Calculations on Hf3Ti3CoSeS (P-6) with r2SCAN+SOC yield a density of electronic states g(E) within roughly 0.2 eV on either side of the Fermi level of 0.552 states/eV per atom. With TPSS, we obtain for CaNiO2 (P4/mmm) a density of electronic states g(E) within roughly 0.2 eV on either side of the Fermi level of 0.528 states/eV per atom, a mean Fermi speed of 2.543 10⁵ m/s, a spin polarisation in the vicinity of the Fermi level of -56.11 % and a highest spin moment of any atom of 0.437 μB. Calculations on Ti3Co2Cu2 (I4/mmm) (at 12 GPa) with r2SCAN+rVV10 yield a density of electronic states g(E) within roughly 0.2 eV on either side of the Fermi level of 0.629 states/eV per atom, a spin polarisation in the vicinity of the Fermi level of -24.09 % and a highest spin moment of any atom of 1.091 μB. Calculations on LaLu5IrSe2 (Amm2) with DFT-HSE06 yield a density of electronic states g(E) within roughly 0.2 eV on either side of the Fermi level of 0.487 states/eV per atom. With vdW-DF-cx, we obtain for SrAuSn2 (Cmcm) (+2% [100] uniaxial strain, lateral dimensions fixed) a density of electronic states g(E) within roughly 0.2 eV on either side of the Fermi level of 0.357 states/eV per atom. With DFT-r2SCAN, we obtain for CoRu2PdGe4 (Pm) a density of electronic states g(E) within roughly 0.2 eV on either side of the Fermi level of 0.292 states/eV per atom, a spin polarisation in the vicinity of the Fermi level of -13.87 % and a highest spin moment of any atom of 0.771 μB. With vdW-DF2, we obtain for Hf4SnBN4 (I4/m) a density of electronic states g(E) within roughly 0.2 eV on either side of the Fermi level of 0.290 states/eV per atom. With DFT-r2SCAN, we obtain for BaVCoP2 (I-4m2) (at the lattice parameters of SrVCoP2) a density of electronic states g(E) within roughly 0.2 eV on either side of the Fermi level of 0.594 states/eV per atom, a spin polarisation in the vicinity of the Fermi level of -26.50 % and a highest spin moment of any atom of 1.197 μB. Calculations on HfSnSeTe3 (Pm) with r2SCAN+rVV10 yield a density of electronic states g(E) within roughly 0.2 eV on either side of the Fermi level of 0.225 states/eV per atom, a shear modulus (VRH average) of 13.07 GPa, a Hill-averaged Young's modulus of 33.29 GPa and a Poisson's ratio from the Hill-averaged bulk and shear moduli of 0.274. With DFT (LDA), we obtain for Sr2NiCuAs2 (P-6m2) a density of electronic states g(E) within roughly 0.2 eV on either side of the Fermi level of 0.456 states/eV per atom. With MGGAC, we obtain for Ag2F3 (R-3c) (started as R-3c) a density of electronic states g(E) within roughly 0.2 eV on either side of the Fermi level of 0.441 states/eV per atom. Calculations on NbMo7 (P4/mmm) ([100], [001] shear strain component = +2.4%) with r2SCAN-L yield a density of electronic states g(E) within roughly 0.2 eV on either side of the Fermi level of 0.547 states/eV per atom. With DFT-r2SCAN, we obtain for NiZn2Cu4 (R3m) (at the lattice parameters of NiAg2Cu4) a density of electronic states g(E) within roughly 0.2 eV on either side of the Fermi level of 0.445 states/eV per atom. Calculations on GaIn4AsSb4 (R3m) with rMS-RPBEl yield a density of electronic states g(E) within roughly 0.2 eV on either side of the Fermi level of 0.069 states/eV per atom. With mBEEF, we obtain for L12 PdCu3 (+2% [001] uniaxial strain, lateral dimensions fixed) a density of electronic states g(E) within roughly 0.2 eV on either side of the Fermi level of 0.375 states/eV per atom and a mean Fermi speed of 7.091 10⁵ m/s. Calculations on Mn4Pt2LiCu (C222) with DFT-r2SCAN yield a density of electronic states g(E) within roughly 0.2 eV on either side of the Fermi level of 0.417 states/eV per atom and a highest spin moment of any atom of 4.052 μB. Calculations on YHfFe2CGe2 (Cm) (P = 5 GPa) with WC yield a density of electronic states g(E) within roughly 0.2 eV on either side of the Fermi level of 0.507 states/eV per atom. With PBEsol+SOC, we obtain for Hf3TiRu2 (Amm2) a density of electronic states g(E) within roughly 0.2 eV on either side of the Fermi level of 0.978 states/eV per atom. With DFT-PBEsol, we obtain for LaB4C4 (P-6m2) a density of electronic states g(E) within roughly 0.2 eV on either side of the Fermi level of 0.403 states/eV per atom. Calculations on ZnGa3 (P4/mmm) with DFT-r2SCAN yield a density of electronic states g(E) within roughly 0.2 eV on either side of the Fermi level of 0.370 states/eV per atom and a mean Fermi speed of 12.64 10⁵ m/s. Calculations on Ti4N5 (I4/m) ([110], [001] shear strain component = +1.8%) with DFT-PBEsol yield a density of electronic states g(E) within roughly 0.2 eV on either side of the Fermi level of 0.222 states/eV per atom, an E(ε) − E(0) of 1.684 meV atom⁻¹ and a shear stress of 2.943 GPa. With DFT-r2SCAN, we obtain for Co3CuNi4 (P2/m) a density of electronic states g(E) within roughly 0.2 eV on either side of the Fermi level of 0.862 states/eV per atom, a spin polarisation in the vicinity of the Fermi level of -67.78 % and a highest spin moment of any atom of 1.972 μB. Calculations on TaNbMo2 (Pmmm) with WC yield a density of electronic states g(E) within roughly 0.2 eV on either side of the Fermi level of 0.674 states/eV per atom and a mean Fermi speed of 6.838 10⁵ m/s. With HSE12s, we obtain for WSb4 (C2/c) a density of electronic states g(E) within roughly 0.2 eV on either side of the Fermi level of 0.157 states/eV per atom. With LAK, we obtain for Ba2Pd3O5 (Cmmm) (P = 20 GPa) a density of electronic states g(E) within roughly 0.2 eV on either side of the Fermi level of 0.422 states/eV per atom. With DFT (LDA), we obtain for CdHg2Se3 (F222) (remark: doubtful: the k-mesh, or the interpolation on it, may be too coarse) a density of electronic states g(E) within roughly 0.2 eV on either side of the Fermi level of 0.292 states/eV per atom. With DFT-HSE06, we obtain for PtCo4Ni3 (Pmm2) ((010)-plane biaxial strain: -2%) (remark: doubtful: the cells may be in different spin or electronic states, so their differences needn't come from the stated change) a density of electronic states g(E) within roughly 0.2 eV on either side of the Fermi level of 0.337 states/eV per atom, a spin polarisation in the vicinity of the Fermi level of -34.77 % and a highest spin moment of any atom of 2.238 μB. Calculations on Rh2B3 (P6_3/mmc) with r2SCAN+rVV10 yield a density of electronic states g(E) within roughly 0.2 eV on either side of the Fermi level of 0.394 states/eV per atom. With LAK, we obtain for CrCu3 (Pm-3m) (remark: not the ground state) a density of electronic states g(E) within roughly 0.2 eV on either side of the Fermi level of 0.389 states/eV per atom, a mean Fermi speed of 5.936 10⁵ m/s, a spin polarisation in the vicinity of the Fermi level of -18.26 % and a highest spin moment of any atom of 3.768 μB. Calculations on Ca2MgRh2 (Immm) with DFT (LDA) yield a density of electronic states g(E) within roughly 0.2 eV on either side of the Fermi level of 0.517 states/eV per atom. Calculations on Mn2NbB4 (Immm) with MS-B86bl yield a density of electronic states g(E) within roughly 0.2 eV on either side of the Fermi level of 0.295 states/eV per atom, a spin polarisation in the vicinity of the Fermi level of -28.11 % and a highest spin moment of any atom of 2.186 μB. Calculations on cubic perovskite BaFeO3 with SCAN yield a density of electronic states g(E) within roughly 0.2 eV on either side of the Fermi level of 0.135 states/eV per atom, a spin polarisation in the vicinity of the Fermi level of 63.88 % and a highest spin moment of any atom of 3.449 μB.